{"formula": "Ca5Se4Te", "sg": "I4/m", "case": "(001)-plane biaxial strain: -3%, cell clamped out of plane", "xc": "DFT (PBEsol)", "lowest optical phonon at the zone centre (negative if imaginary) [cm⁻¹]": 69.93, "mean electronic relative permittivity": 6.292, "long-wavelength refractive index (mean over directions)": 2.508, "birefringence (extraordinary less ordinary index)": -0.026}
{"formula": "MgW2Si2", "sg": "P4/mbm", "xc": "HISS+SOC", "volume [Å³/atom]": 14.2}
{"formula": "Y2Al2Se", "sg": "R-3m", "xc": "DFT (PBEsol)", "shear modulus (Hill average) [GPa]": 48.73, "Young's modulus (Hill average) [GPa]": 120.0, "elastic constant C11 [GPa]": 161.0, "elastic constant C12 [GPa]": 49.41, "elastic constant C13 [GPa]": 46.41, "elastic constant C33 [GPa]": 89.94}
{"formula": "BeZn3S4", "sg": "P3m1", "xc": "HSE06 hybrid DFT", "calculated band gap [eV]": 3.86}
{"formula": "VZrCN", "sg": "I41md", "case": "on the lattice of VNbCN", "xc": "r2SCAN meta-GGA", "density of states within about 0.2 eV of the Fermi level [states/eV per atom]": 0.531}
{"formula": "Na3LiH4Se4", "sg": "P1", "xc": "optB88-vdW", "remark": "doubtful: it includes the strain energy of another functional's geometry", "formation energy [eV/atom]": -0.61}
{"formula": "CsYHgF6", "sg": "P312", "case": "-1% [0001] uniaxial strain", "xc": "HSE12+SOC", "calculated smallest direct gap [eV]": 5.908}
{"formula": "NbCoP", "sg": "P-62m", "xc": "SOGGA", "density of states within about 0.2 eV of the Fermi level [states/eV per atom]": 0.792}
{"formula": "Ca2CuAuN", "sg": "P4/mmm", "xc": "HSE06 hybrid DFT", "remark": "without LO-TO splitting", "highest zone-center phonon frequency [cm-1]": 602}
{"formula": "MgZn3S2Se2", "sg": "Amm2", "xc": "PET-OMAD-S (machine-learned potential)", "formation energy [eV/atom]": -0.87}
{"formula": "KNa2Au3Sb2", "sg": "R-3m", "xc": "r2SCAN meta-GGA", "volume [Å³/atom]": 26.5}
{"formula": "YTaN2", "sg": "P63/mmc", "xc": "HSE06 hybrid DFT", "formation energy [eV/atom]": -1.56}
{"formula": "yavapaiite-type BaHfP2O8", "case": "-1.5% [001] uniaxial strain", "xc": "DD-PBE0+SOC", "calculated band gap [eV]": 8.63}
{"formula": "Si3Ge2Sn", "sg": "I-4m2", "case": "at 1 GPa", "xc": "r2SCAN meta-GGA", "lattice constant a [Å]": 4.000, "lattice constant c [Å]": 17.09, "density [g/cm³]": 4.228, "mean distance to the nearest neighbour [Å]": 2.426, "shortest distance from Ge to its first shell of neighbours [Å]": 2.408, "longest distance from Ge to its first shell of neighbours [Å]": 2.579}
{"formula": "ReRhCoSi", "sg": "F-43m", "case": "keeping the MnRhCoSi lattice", "xc": "OFR2", "net magnetic moment [μB/atom]": 0.37}
{"formula": "BaCd3S4", "sg": "P4/mmm", "case": "at 2 GPa", "xc": "HSE06 hybrid DFT", "calculated smallest direct gap [eV]": 1.354}